Simulation summary

compound & space group & system & method & remark & result \\
\hline
CaCu$_{6}$As$_{2}$ & #123 & neutral interstitial As (As$_{\mathrm{i}}$), 36-atom cell & DFT (r2SCAN) & - & electronic DOS in a window of about ±0.4 eV centered on the Fermi energy 0.306 states/eV per atom \\
In3GaSb4 & P-4m2 & Ge substituting for Ga, 1 in 4 & DFT (r2SCAN) & - & a-axis lattice constant 4.612 Å; cell length c 12.75 Å; average bond length at the dopant site (4 nearest neighbors) 2.734 Å; change in average atomic volume 0.479 % \\
MgCd$_{2}$ZnTe$_{4}$ & #160 & - & DD-PBE0 & - & theoretical maximum gap around the Fermi energy 1.814 eV; theoretical highest occupied to lowest unoccupied eigenvalue gap 1.814 eV \\
barium orthosilicate(010) surface & #11 & 14.2 Å film & DFT (LDA) & doubtful: it includes the strain energy of another functional's geometry & γ$_{surf}$ 0.6 J/m2 \\